DFT-LDA run on tetragonal TaRbCs2O8 [#121] finished: CBM effective mass = 1.20 m₀
DFT (PBE) run on rhombohedral RbO3Cl [#160], neutral Va_{Cl} center, calculated in a cell of 35 atoms finished: average outward relaxation of the first-neighbor shell around the defect = -0.439 Å, largest displacement of a host atom = 1.240 Å
rev-vdW-DF2 run on SnGeSeTe [P21/m], sheet, 1 layer finished: formation enthalpy = -0.08 eV atom⁻¹
PBE+D3(BJ) run on monoclinic CaH4CdO4 [#10] finished: mean layer spacing = 4.699 Å